crystal; space group; functional; result
hexagonal TiWC2(10-10) surface; P63/mmc; r2SCAN; work function 4.16 eV
orthorhombic Pd6PH3; Pmma; r2SCAN; volume 11.2 Å³/atom